With r2SCAN, we obtain for Y3O4I (space group #123) a hole effective mass (harmonic mean over directions) of 1.169 m_0.
Calculations on Al4ZrTiO10 (space group Amm2) with PBEsol yield a hole effective mass (harmonic mean over directions) of 1.084 m_0, a G_H of 87.78 GPa, a VRH Young's modulus of 226.7 GPa, a Poisson's ratio (Voigt–Reuss–Hill average) of 0.291 and a polycrystalline longitudinal sound velocity of 8.663 km s⁻¹.
Calculations on PbAl2Si2O8 (space group #147) with MS0 (remark: doubtful) yield a hole effective mass (harmonic mean over directions) of 2.451 m_0.
Calculations on Li3Cl2At (space group Imm2) with AM05 (remark: doubtful) yield a hole effective mass (harmonic mean over directions) of 0.813 m_0.
Calculations on LuScCu2O2Te2 (space group #99) with PBEsol+U+D3(BJ)-ATM yield a hole effective mass (harmonic mean over directions) of 0.380 m_0, a G_H of 43.64 GPa, a VRH Young's modulus of 113.8 GPa, an elastic stiffness constant C11 of 190.2 GPa and an elastic stiffness constant C12 of 58.18 GPa.
Calculations on YScV2O8 (space group #119) with r2SCAN yield a hole effective mass (harmonic mean over directions) of 4.080 m_0, a G_H of 56.51 GPa, a VRH Young's modulus of 150.7 GPa, a highest Γ-point phonon frequency of the simulation cell of 941.1 cm^-1, a formation energy referenced to the I41/amd phases of YVO4 and ScVO4 of 15.57 meV per atom and a Poisson's ratio (Voigt–Reuss–Hill average) of 0.333.
With PBEsol+D3(BJ), we obtain for Na5PS (space group P4/mmm) (remark: doubtful) a hole effective mass (harmonic mean over directions) of 0.707 m_0.
Calculations on Ca2AgAuO4 (space group C2/m) with MS0 yield a hole effective mass (harmonic mean over directions) of 0.766 m_0.
With PBEsol, we obtain for Cs2SeCl4Br2 (space group I4/mmm) a hole effective mass (harmonic mean over directions) of 2.061 m_0, a G_H of 6.61 GPa, a VRH Young's modulus of 16.61 GPa, an elastic stiffness constant C11 of 21.61 GPa and an elastic stiffness constant C12 of 5.58 GPa.
Calculations on ordered GeS0.5Se1.5 (space group #8) with rVV10 yield a hole effective mass (harmonic mean over directions) of 1.361 m_0.
Calculations on Na2CdSnSe2S2 (space group #5) with r2SCAN yield a hole effective mass (harmonic mean over directions) of 0.653 m_0, a highest Γ-point phonon frequency of the simulation cell of 339.1 cm^-1 and a formation energy referenced to the I-4 phases of Na2CdSnS4 and Na2CdSnSe4 of 2.087 meV per atom.
Calculations on Na2Li4AcScP4 (space group #12) with PBEsol yield a hole effective mass (harmonic mean over directions) of 0.362 m_0, a G_H of 40.48 GPa, a VRH Young's modulus of 95.38 GPa, a highest Γ-point phonon frequency of the simulation cell of 472.3 cm^-1, a formation energy referenced to the P-3m1 phases of NaLi2AcP2 and NaLi2ScP2 of 52.93 meV per atom and a Poisson's ratio (Voigt–Reuss–Hill average) of 0.178.
With LDA (VWN), we obtain for CsKCdS2 (space group #156) a hole effective mass (harmonic mean over directions) of 2.128 m_0.
Calculations on ordered MgSnS0.5Se1.5 (space group #25) with PBEsol yield a hole effective mass (harmonic mean over directions) of 0.233 m_0.
Calculations on Cd3Zn4S7 (space group R3m) with r2SCAN yield a hole effective mass (harmonic mean over directions) of 0.545 m_0.
Calculations on Zr2Sn3S4Se6 (space group #156) with BEEF-vdW yield a hole effective mass (harmonic mean over directions) of 0.288 m_0.
With r2SCAN, we obtain for ordered PbSn2Se2.5Te0.5 (space group #156) a hole effective mass (harmonic mean over directions) of 0.151 m_0.
Calculations on Rb2GeF4Br2 (space group #139) with r²SCAN+rVV10 (remark: doubtful) yield a hole effective mass (harmonic mean over directions) of 3.167 m_0.
Calculations on Na2TlCl3 (space group #71) with HSE06 (remark: doubtful) yield a hole effective mass (harmonic mean over directions) of 0.779 m_0.
With PBEsol, we obtain for ordered SrTe0.8Se0.2 (space group #12) a hole effective mass (harmonic mean over directions) of 0.345 m_0, a G_H of 23.00 GPa, a VRH Young's modulus of 57.21 GPa, a highest Γ-point phonon frequency of the simulation cell of 144.2 cm^-1, a Poisson's ratio (Voigt–Reuss–Hill average) of 0.243 and a polycrystalline longitudinal sound velocity of 3.716 km s⁻¹.
With r²SCAN+D3(BJ), we obtain for InGeTe3 (space group #162) (remark: doubtful) a hole effective mass (harmonic mean over directions) of 0.295 m_0.
With LDA, we obtain for Ga2Si2O7 (space group #12) (remark: doubtful) a hole effective mass (harmonic mean over directions) of 1.544 m_0.
With r2SCAN, we obtain for Ba3Sb2 (space group #164) a hole effective mass (harmonic mean over directions) of 0.315 m_0.
Calculations on ZnCN2 (space group I-4m2) with PBEsol yield a hole effective mass (harmonic mean over directions) of 0.828 m_0, a G_H of 19.50 GPa, a VRH Young's modulus of 54.52 GPa, an elastic stiffness constant C11 of 125.7 GPa and an elastic stiffness constant C12 of 21.04 GPa.